| compound | symmetry | case | theory | remark | result | experiment |
|---|---|---|---|---|---|---|
| Heusler MnFe2Al | - | - | SevenNet-l3i5 (machine-learned potential) | not the ground state | G_VRH 64.18 GPa; Young's modulus (Voigt–Reuss–Hill average) 172.5 GPa; C11 217.3 GPa; C12 167.9 GPa; C44 119.0 GPa; Poisson's ratio (Hill) 0.344 | - |
| Sr2HfTiO6 | #38 | - | MACE-MPA-0 (machine-learned potential) | - | G_VRH 78.77 GPa; Young's modulus (Voigt–Reuss–Hill average) 197.7 GPa; Poisson's ratio (Hill) 0.255; longitudinal sound velocity vl (polycrystalline) 6.239 km/s; polycrystalline transverse sound velocity 3.579 km/s; elastic-constant Debye temperature TD 497.9 K | - |
| indium(III) phosphide (InP) | #187 | - | PET-OMAD-S (machine-learned potential) | - | G_VRH 22.96 GPa; Young's modulus (Voigt–Reuss–Hill average) 62.11 GPa; ΔE relative to the ZB phase 340.5 meV per atom | InP (F-43m): shear modulus 33 GPa, Young's modulus 95 GPa (polycrystal) |
| KBiO2 | #166 | at the lattice parameters of RbBiO2 | MACE-MPA-0 (machine-learned potential) | - | G_VRH 30.44 GPa; Young's modulus (Voigt–Reuss–Hill average) 76.13 GPa; C11 112.0 GPa; C12 33.48 GPa; C13 20.10 GPa; C33 91.18 GPa | - |